Task: estimate the r2SCAN result for orthorhombic Al<sub>2</sub>InP<sub>2</sub>Sb (Imm2) (remark: without LO-TO splitting).
Answer: highest optical phonon frequency at Γ 428 cm^-1

Q: What does PBEsol give for ZrFeRhGa (F-43m) (at 9 GPa) (remark: without LO-TO splitting)?
A: The highest optical phonon frequency at Γ is 245 cm^-1.

Task: estimate the SevenNet-l3i5 (machine-learned potential) result for tetragonal RhNb (P4/mmm) (+1.6% isotropic strain within the (100) plane) (remark: without LO-TO splitting).
Answer: highest optical phonon frequency at Γ 151 cm^-1

Q: What does PET-OMat-S (machine-learned potential) give for cubic RhSi<sub>2</sub> (Fm-3m) (remark: without LO-TO splitting)?
A: The highest optical phonon frequency at Γ is 266 cm^-1.

Q: What does GFN1-xTB (tight binding) give for Al5PAs4 (Imm2) (remark: without LO-TO splitting)?
A: The highest optical phonon frequency at Γ is 414 cm^-1.

Task: estimate the BEEF-vdW result for AgCuGa<sub>2</sub>Te<sub>3</sub>S (Cm) (+3% equibiaxial strain in (001)) (remark: without LO-TO splitting).
Answer: highest optical phonon frequency at Γ 262 cm^-1

Q: What does HISS give for monoclinic silver(I) carbonate (applied [001]–[010] shear of +1.5%) (remark: without LO-TO splitting)?
A: The highest optical phonon frequency at Γ is 1617 cm^-1.

Q: What does PBEsol give for Sc2ZrZn (P4/mmm) (remark: without LO-TO splitting)?
A: The highest optical phonon frequency at Γ is 207 cm^-1.

Q: What does HSE03+SOC give for tetragonal RbKCs<sub>2</sub>Se<sub>2</sub> (P-4m2) (remark: without LO-TO splitting)?
A: The highest optical phonon frequency at Γ is 106 cm^-1.

Task: estimate the HSE06 result for Ga5AlP4As2 (P3m1) (-2% uniaxial strain along [11-20]) (remark: without LO-TO splitting).
Answer: highest optical phonon frequency at Γ 482 cm^-1

Q: What does PET-OMat-S (machine-learned potential) give for Ir2ZnAl (P4/mmm) (remark: without LO-TO splitting)?
A: The highest optical phonon frequency at Γ is 347 cm^-1.

Task: estimate the r2SCAN result for trigonal ordered In<sub>0.75</sub>Ga<sub>0.25</sub>As (P3m1) (remark: without LO-TO splitting).
Answer: highest optical phonon frequency at Γ 250 cm^-1

Q: What does SevenNet-0 (machine-learned potential) give for monoclinic AuAg<sub>2</sub>Pd<sub>3</sub>O<sub>6</sub> (P2/m) (remark: without LO-TO splitting)?
A: The highest optical phonon frequency at Γ is 501 cm^-1.

Task: estimate the PBEsol result for tetragonal Al<sub>2</sub>PtW (P4/mmm) (remark: without LO-TO splitting).
Answer: highest optical phonon frequency at Γ 378 cm^-1

Q: What does r²SCAN+D3(BJ) give for tetragonal silver zinc phosphate (AgZnPO<sub>4</sub>) (I-4) (remark: without LO-TO splitting)?
A: The highest optical phonon frequency at Γ is 1027 cm^-1.

Q: What does HSE06 give for orthorhombic NbTiO<sub>4</sub> (Cmmm) (remark: doubtful: the run may have ended in a false, metastable or unconverged electronic or spin state; without LO-TO splitting)?
A: The highest optical phonon frequency at Γ is 654 cm^-1.

Q: What does MACE-MPA-0 (machine-learned potential) give for monoclinic MgCa<sub>2</sub>N<sub>2</sub> (C2/m) (-1% isotropic strain within the (001) plane) (remark: without LO-TO splitting)?
A: The highest optical phonon frequency at Γ is 526 cm^-1.

Q: What does PBEsol give for tetragonal Al<sub>2</sub>S<sub>2</sub>Te (I4<sub>1</sub>md) (remark: without LO-TO splitting)?
A: The highest optical phonon frequency at Γ is 474 cm^-1.

Task: estimate the SevenNet-l3i5 (machine-learned potential) result for Ga4PAsSb2 (R3m) (remark: without LO-TO splitting).
Answer: highest optical phonon frequency at Γ 323 cm^-1

Task: estimate the PBEsol result for cubic silver tetracyanoborate (AgBC<sub>4</sub>N<sub>4</sub>) (P-43m) (remark: without LO-TO splitting).
Answer: highest optical phonon frequency at Γ 2269 cm^-1

Q: What does LDA give for ScRhCu2 (P4/mmm) (remark: without LO-TO splitting)?
A: The highest optical phonon frequency at Γ is 270 cm^-1.

Q: What does r²SCAN+rVV10 give for Ti3S2Se4 (P3m1) (remark: without LO-TO splitting)?
A: The highest optical phonon frequency at Γ is 363 cm^-1.

Q: What does HSE06 give for monoclinic silver difluoride (AgF<sub>2</sub>) (P2<sub>1</sub>/c) (+1% biaxial strain in (001), no Poisson relaxation) (remark: without LO-TO splitting)?
A: The highest optical phonon frequency at Γ is 471 cm^-1.

Q: What does PBEsol give for brownmillerite-type In<sub>2</sub>Sr<sub>2</sub>O<sub>5</sub> (+1.6% uniaxial strain parallel to [100]) (remark: without LO-TO splitting)?
A: The highest optical phonon frequency at Γ is 676 cm^-1.